{"compound": "Cs2I5Br", "space_group": "No. 6", "method": "hybrid DFT (HSE06)", "cell volume per atom [A^3/atom]": 59.8}